According to r²SCAN, the (101) surface of HoTiFe8Co3 in Imm2 has a specific surface energy of 2.2 J/m².